Computed values

According to r2SCAN+rVV10, the reaction N-H* + butanal → N-(butanal·H)* on β-Si₃N₄(0001) surface terminated with 6.0 OH nm⁻² and 6.0 NH nm⁻² (A = 1.50 nm² per cell) (remark: this method missed its lab check on barriers; a lower path may exist; the slab has a lower form) has an activation energy from the adsorbed state of 2.28 eV and a transition-state energy relative to the separated reactants of 1.50 eV.
According to rev-vdW-DF2 on r2SCAN+rVV10 geometries, the reaction Nb-O + H2O → Nb-OH + H-O of one molecule with one Nb-O bond in amorphous phase of Nb₂O₅ (a single typical 1.91 Å bond between the attacked Nb (bound to 5 O) and the leaving O (bound to 2 Nb, bond angle 151°)) (remark: barely checked against measurements; a learned potential made the glass; other bonds change too; probably about 0.2 eV too low, to judge by coupled cluster on molecules; the search is unsure in glasses with a metal; includes the molecule's move from another atom, where it may react more easily; the attacked bond doesn't fully break) has a ΔE‡ relative to the molecule's lowest minimum beside the bond of 1.47 eV.
At the ωB97M-V//r2SCAN+rVV10 with a CCSD(T) cluster correction level, the reaction O-SiHCl2* + H2O → O-SiHCl(OH)* + HCl (co-reactant's ligand exchange; following O-H* + SiHCl3 → O-SiHCl2* + HCl; the grafted Si is bonded to one O of the surface) on amorphous SiO2 with 4.1 OH per nm² (1.45 nm² cell) (remark: r2SCAN+rVV10 missed its lab check on barriers; one patch of a glass that a learned potential made) shows an activation barrier relative to the adsorbed state of 0.67 eV, a transition-state energy relative to the separated reactants of 0.15 eV, a reverse activation barrier measured from the adsorbed final state of 0.74 eV and an effective energy barrier including the desorption step (largest climb from any state to any later state) of 0.76 eV.
According to r2SCAN+rVV10, the reaction Br* + H* → HBr(g) (recombinative desorption) at two neighbouring atoms of a step's edge (Si-Br and Si-H) on otherwise H-covered 4H-SiC(000-1) with bilayer steps (2.62 nm² cell) (remark: this method missed its lab check on barriers; a spin crossing wasn't calculated; the saddle may be that of another motion) has a ΔE‡ of 3.94 eV and a reverse activation barrier measured from the adsorbed final state of 0.09 eV.
According to r2SCAN+rVV10, the reaction AlHMe2 → AlMe2* + H* (dissociative adsorption) on bare Mo(110) (1.12 nm² cell) (remark: this method missed its lab check on barriers; a barrierless path may exist) has an activation barrier relative to the adsorbed state of 0.07 eV, a transition-state energy relative to the separated reactants of -2.80 eV and an energy barrier of the reverse step of 0.12 eV.
At the HSE06-D3(BJ)//r2SCAN+rVV10 level, the reaction Ru(tmm)(CO)3 → Ru(tmm)(CO)2* + CO (Ru(tmm)(CO)3 = tricarbonyl(trimethylenemethane)ruthenium) on a-InGaZnO₄ with an OH site density of 6.9 sites/nm² (A = 1.16 nm² per cell) (remark: r2SCAN+rVV10 missed its lab check on barriers; one patch of a glass that a learned potential made; the slab has a lower form) shows an activation energy from the adsorbed state of 1.61 eV and a transition-state energy relative to the separated reactants of 0.72 eV.
According to RPBE//r2SCAN+rVV10, the reaction O-H* + Sn(iPr)(NMe2)3 → O-Sn(iPr)(NMe2)2* + HNMe2 (first ligand exchange) on hydroxylated bixbyite In2O3(111), with 3.4 bridging OH per nm² (1.78 nm² cell) (remark: r2SCAN+rVV10 missed its lab check on barriers) has an activation barrier relative to the adsorbed state of 0.02 eV, a transition-state energy relative to the separated reactants of 0.74 eV, a reverse activation barrier measured from the adsorbed final state of 0.04 eV and an effective energy barrier including the desorption step (largest climb from any state to any later state) of 0.74 eV.
According to HSE06-D3(BJ)//r2SCAN+rVV10, the etch step (*Si)SiF3 + HF(g) + NH3(g) → *SiH + NH3(g) + SiF4(g) (HF breaking the last Si-Si back bond, with NH3 as the proton's relay; once the site has reacted with 2 HF) on hydrogen-terminated silicon (110) with one Si-H bond per top-layer atom (simulation cell of 1.25 nm²) (remark: r2SCAN+rVV10 missed its lab check on barriers) has an activation barrier (from an intermediate) of 0.36 eV, a transition-state energy relative to the separated reactants of -0.31 eV and an overall Ea (max. rise from any state to a later one, incl. desorption) of 0.59 eV.
According to rev-vdW-DF2//r2SCAN+rVV10, the reaction O-H* + HfBr4 → O-HfBr3* + HBr (first ligand exchange) on hydroxylated (0001) surface of α-Al₂O₃ with a bridging OH density of 15.3 nm⁻² (A = 1.37 nm² per surface cell) (remark: r2SCAN+rVV10 missed its lab check on barriers; a lower path may exist) has an activation barrier relative to the adsorbed state of 1.46 eV, a transition-state energy relative to the separated reactants of -0.95 eV and a reverse activation barrier measured from the adsorbed final state of 0.92 eV.
At the HSE06-D3(BJ)//r2SCAN+rVV10 level, the etch step (*Ge)3GeH + HF(g) → (*Ge)2GeHF + *GeH (HF breaking the Ge-Ge back bond) on hydrogen-terminated germanium (111) with one Ge-H bond per top-layer atom (simulation cell of 1.25 nm²) (remark: r2SCAN+rVV10 missed its lab check on barriers) shows an activation barrier relative to the adsorbed reactants of 2.12 eV, a transition-state energy relative to the separated reactants of 1.97 eV and an Ea (reverse) of 1.22 eV.
According to rev-vdW-DF2//r2SCAN+rVV10, the etch step *TiCl2 + *O + HF(g) + HF(g) → *TiCl2-F + *O-H + HF(g) (HF splitting its H-F bond over TiCl2 and O, with a second HF as the proton's relay) on chlorinated rutile TiO2(110), with 2.6 terminal Cl and 2.6 bridging Cl per nm² (at a site where one Ti atom starts bonded to O at 1.83, O at 1.84, O at 1.96, O at 2.01, Cl at 2.47, Cl at 2.50 Å, 1.15 nm² cell) (remark: not checked against measurements; a barrierless path may exist; a higher saddle may lie on the way; includes the strain of a crowded layer; sensitive to the slab's thickness; the barrier may be largely the molecule's release from another site; the saddle covers only a later part of the step) has an activation barrier relative to the adsorbed state of 1.48 eV and a transition-state energy relative to the separated reactants of -0.11 eV.
At the rev-vdW-DF2//r2SCAN+rVV10 level, the reaction [C4H9S]* + Zr(NMe2)4 → NMe2* + [C4H9S]Zr(NMe2)3 (Zr(NMe2)4 = tetrakis(dimethylamido)zirconium) at a full inhibitor layer of butanethiol (bound by BuSH → C4H9S* + ½ H2; 5.6 per nm²), less one molecule per cell, on clean (100)-oriented TiN surface (A = 1.78 nm² per cell) (remark: not checked against measurements; a higher saddle may lie on the way; from a constrained structure, not a true saddle; its electronic state is in doubt; the reference layer relaxed to a lower form) shows an activation energy from the adsorbed state of 3.53 eV.
According to rev-vdW-DF2//r2SCAN+rVV10, the reaction H2 → H* + H* on bare Co(0001) (0.84 nm² cell) (remark: r2SCAN+rVV10 missed its lab check on barriers) has an activation energy from the adsorbed state of 0.06 eV and a transition-state energy relative to the separated reactants of -0.21 eV.
At the r2SCAN+rVV10 level, the etch step CCl4(g) → CCl3 (near the surface, with no covalent bond to it) + Cl (on 1 Al) (CCl4 breaking its C-Cl bond) on bare aluminum (111) facet (surface area of 1.10 nm² per cell) (remark: not checked against measurements; the path was followed in a higher electronic state) shows an activation barrier relative to the adsorbed state of 0.08 eV, a transition-state energy relative to the separated reactants of -0.29 eV, an Eb,rev of 0.83 eV and a max_(i<j) (Ej − Ei) along the reaction path of 0.08 eV.
At the HSE06-D3(BJ)//r2SCAN+rVV10 level, the reaction N-H* + HfCl4 → N-HfCl3* + HCl on AlN(0001) with 75% of the surface Al atoms bearing NH₂ and 25% bearing NH₃ (A = 1.00 nm² per cell) (remark: r2SCAN+rVV10 missed its lab check on barriers; the polar slab has an unscreened field) shows an activation energy from the adsorbed state of 1.06 eV and a transition-state energy relative to the separated reactants of -0.92 eV.
According to rev-vdW-DF2//r2SCAN+rVV10, the reaction Al(CH3)3(g) + NH2* → NH(Al(CH3)2)* + CH4(g) (exchange with a surface group; the two bonds swap partners) at a surface Ga atom on H-precovered GaN(0001), reaction site excepted (3/4 ML H, with an H-terminated Ga neighbour, 1.05 nm² supercell) (remark: not checked against measurements; other bonds change too; the surface rearranged as it relaxed) has a forward barrier from the beginning of the reaction path of 1.79 eV, a transition-state energy relative to the separated reactants of -0.30 eV and a reverse activation barrier measured from the adsorbed final state of 1.42 eV.